First-principles data

We ran PBEsol on Hg5Cd2Se7 (space group R3m, rhombohedral) and found that its volume per atom is 28.8 Å3/atom.
We ran PBE on ordered W0.75Mo0.25SSe (space group Pm, monoclinic) (uniaxial [010] strain of +1.5%) and found that its theoretical band gap is 0.72 eV.
We ran PBEsol on ordered Sc0.75In0.25N (space group R-3m, rhombohedral) (-1% biaxial strain parallel to (0001)) and found that its CBM effective mass is 0.40 m_0.
We ran LDA on ordered NiSi0.25Ge0.75 (space group Pmn21, orthorhombic) (uniaxial [001] strain of +2%) and found that its density of states within about 0.4 eV of the Fermi energy is 0.300 states/eV per atom, its energy relative to the unstrained structure is 2.306 meV per atom and its σ (uniaxial, tension positive) is 2.752 GPa.
We ran PBEsol on a freestanding sheet of Bi2Te3 (-1% in-plane biaxial strain) and found that its valence band maximum below the vacuum level is 5.30 eV.
We ran PBE on Ni3PtSi4 (space group Pm, monoclinic) and found that its ΔH_f is -0.54 eV per atom.
When Sr2HfRuO6 (space group P4/mmm) (at 5 GPa) is calculated with r²SCAN, the theoretical band gap is 0.00 eV.
When GeSSe (space group P3m1) (on the lattice of SnSSe) is calculated with PBE+D3(BJ), the min. optical phonon freq. at Γ (imag. as negative) is 131.6 cm^-1.